## (101)-oriented Zr2Ir surface (No. 140), film thickness 4.3 Å
PET-MAD-S 1.6 (machine-learned potential) results
surface energy: 1.78 J/m²

## CdSb4 (P21/c), (001) surface, 13.6 Å film
DFT-LDA results
remark: doubtful: it includes the strain energy of another functional's geometry
surface energy: 0.45 J/m²

## (010)-oriented Ta2WMo2 surface (No. 69), film thickness 9.1 Å
r2SCAN meta-GGA results
surface energy: 2.85 J/m²

## (010)-oriented Ga3As2Sb surface (No. 44), film thickness 12.3 Å
revPBE results
remark: doubtful: it includes the strain energy of another functional's geometry
surface energy: 0.49 J/m²

## (10-10)-oriented NiFe surface (No. 166), film thickness 5.0 Å
DFT-LDA results
remark: doubtful: it includes the strain energy of another functional's geometry
surface energy: 3.18 J/m²

## (11-20)-oriented PbSiGe2 surface (No. 160), film thickness 8.3 Å
DFT (PBEsol) results
surface energy: 0.71 J/m²

## (11-20)-oriented NiCu3 surface (No. 166), film thickness 5.0 Å
DFT (PBE) results
remark: doubtful: it includes the strain energy of another functional's geometry
surface energy: 2.17 J/m²

## (11-20)-oriented MnTe surface (No. 194), film thickness 6.3 Å
PET-OMat-S (machine-learned potential) results
remark: not the ground state
surface energy: 0.48 J/m²

## (010)-oriented In3GaN4 surface (No. 8), film thickness 6.9 Å
PBEsol+D3(BJ) results
remark: doubtful: it includes the strain energy of another functional's geometry
surface energy: 1.79 J/m²

## (100)-oriented LiLaSb2 surface (No. 129), film thickness 8.7 Å
DFT (PBEsol) results
surface energy: 1.07 J/m²

## (11-20)-oriented CsLuS2 surface (No. 166), film thickness 6.0 Å
DFT (PBEsol) results
remark: doubtful: it includes the strain energy of another functional's geometry
surface energy: 0.71 J/m²

## (11-20)-oriented InBP2 surface (No. 160), film thickness 7.3 Å
r2SCAN meta-GGA results
surface energy: 0.21 J/m²

## (100)-oriented TiVO4 surface (No. 119), film thickness 3.8 Å
PET-OMat-S (machine-learned potential) results
surface energy: 0.42 J/m²

## (0001)-oriented β-Sn3N4 surface, film thickness 3.5 Å
vdW-DF results
remark: doubtful: it includes the strain energy of another functional's geometry
surface energy: 0.88 J/m²

## BeZnO2 (P3m1), (11-20) surface, 8.9 Å film
DFT-LDA results
surface energy: 1.16 J/m²

## NiAs-type CrSb (P63/mmc), (11-20) surface, 6.0 Å film
SevenNet-0 (machine-learned potential) results
surface energy: 0.96 J/m²

## L11 PtPd (R-3m), (11-20) surface, 9.8 Å film
PET-OMat-S (machine-learned potential) results
surface energy: 1.75 J/m²

## (100)-oriented WMoSi4 surface (No. 65), film thickness 4.6 Å
DFT (PBE) results
surface energy: 2.18 J/m²

## (0001)-oriented ω-Zr surface, film thickness 5.2 Å
rVV10 results
remark: doubtful: it includes the strain energy of another functional's geometry
surface energy: 2.26 J/m²
measured: Zr (α (hcp), P63/mmc): mean surface energy 1.9 J/m²

## (100)-oriented Ga4AlAs5 surface (No. 44), film thickness 6.0 Å
PET-MAD-S 1.6 (machine-learned potential) results
surface energy: 0.76 J/m²

## CaAl2C2 (P2/m), (110) surface, 5.0 Å film
RPBE results
remark: doubtful: it includes the strain energy of another functional's geometry
surface energy: 0.35 J/m²

## (11-20)-oriented InGaNAs surface (No. 156), film thickness 3.6 Å
DFT (PBEsol) results
surface energy: -0.01 J/m²

## (101)-oriented CuO surface (No. 131), film thickness 10.1 Å
DFT (PBEsol) results
surface energy: 0.76 J/m²

## (10-10)-oriented CaHgSb surface (No. 189), film thickness 20.7 Å
PBE+D3 results
remark: doubtful: it includes the strain energy of another functional's geometry
surface energy: 0.40 J/m²

## (110)-oriented rock-salt BaS surface, film thickness 20.2 Å
revPBE+D3 results
surface energy: 0.86 J/m²

## (11-20)-oriented Si2CGe surface (No. 156), film thickness 5.3 Å
DFT (PBE) results
surface energy: 1.02 J/m²

## zinc-blende CdSe (F-43m), (110) surface, 13.2 Å film
DFT (PBE) results
surface energy: 0.27 J/m²

## (11-20)-oriented ilmenite-type LiAsO3 surface (No. 148), film thickness 9.6 Å
DFT (PBE) results
remark: doubtful: it includes the strain energy of another functional's geometry
surface energy: 0.82 J/m²

## (11-20)-oriented Y2C electride surface, film thickness 8.9 Å
SevenNet-l3i5 (machine-learned potential) results
surface energy: 1.09 J/m²

## (010)-oriented AlGa2As3 surface (No. 36), film thickness 10.4 Å
PET-MAD-S 1.6+D3(BJ) (machine-learned potential) results
surface energy: 0.80 J/m²

## (10-10)-oriented Cu2InAlO4 surface (No. 164), film thickness 13.3 Å
r2SCAN+rVV10 results
remark: doubtful: it includes the strain energy of another functional's geometry
surface energy: 0.72 J/m²

## (11-20)-oriented hexagonal perovskite CsMgCl3 surface, film thickness 11.2 Å
AM05 results
remark: doubtful: it includes the strain energy of another functional's geometry
surface energy: 0.15 J/m²